Calculated properties

a-InGaZnO4 model prepared by cooling at 3 K/ps, Ga atom (neighbours O at 1.87, 1.89 and 1.91 Å; H at 1.56 Å; nearest metal In at 2.91 Å; 1.53 Å from the defect) at an O vacancy holding one H (charge +1; as H on metal; the missing O was bonded to 1 Ga and 2 Zn; nearest metals Ga at 1.5 Å, Zn at 2.0 Å, Zn at 2.6 Å, Ga at 2.9 Å and Ga at 2.9 Å) by r2SCAN ΔSCF (remark: not checked against measurements; a learned potential made the glass; includes a lasting rearrangement of the glass; without the cell's charged background, about 0.2 eV higher per unit of positive charge) => Ga 2p core-level binding energy shift relative to the Ga average in the defect-free film 0.05 eV